First-principles data

Within ωB97X-D3(BJ), the homogeneous gas-phase silylation step TaI₅ + SiHCl₃ → Ta(SiCl₃)I₄ + HI (remark: an atom bridges the metal and another atom in the product) is found to have a Ta-Si bond length in the first product (bond formed by the reaction) of 2.57 Å, a Mayer bond order (MBO) of the newly formed Ta–Si bond in the first product of 0.86 and a first product's Hirshfeld charge on tantalum of 0.27 e.

Within ωB97X-D3(BJ), the homogeneous gas-phase silylation step TaCl₅ + Si₂Cl₆ → Ta(SiCl₃)Cl₄ + SiCl₄ (remark: an atom bridges the metal and another atom in the product) is found to have a Ta-Si bond length in the first product (bond formed by the reaction) of 2.56 Å, a Mayer bond order (MBO) of the newly formed Ta–Si bond in the first product of 0.85 and a first product's Hirshfeld charge on tantalum of 0.47 e.